DFT results

* C3GeSi3Sn (P1): r2SCAN+SOC electronic DOS in a window of about ±0.4 eV centered on the Fermi energy 0.124 states/eV per atom
* AlC2N2Nb3 (P3m1), neutral V_C defect (site 1 of 2), 32-atom cell: DFT-r2SCAN electronic DOS in a window of about ±0.4 eV centered on the Fermi energy 0.419 states/eV per atom
* Pd5SbTi (P4/mmm): OFR2 electronic DOS in a window of about ±0.4 eV centered on the Fermi energy 0.644 states/eV per atom
* CFeY (P4_2/mmc): BLYP electronic DOS in a window of about ±0.4 eV centered on the Fermi energy 0.839 states/eV per atom, spin polarization around the Fermi energy -30.34 %, largest atomic spin magnetic moment 1.173 μ_B